Calculated properties

[v2-sregTM] Zn2GaPN4 in I-4: hole conductivity effective mass (directional harmonic mean) = 1.021 m_e
[PBEsol] SnAs2O7 in P6_3/m, no. 176: hole conductivity effective mass (directional harmonic mean) = 2.576 m_e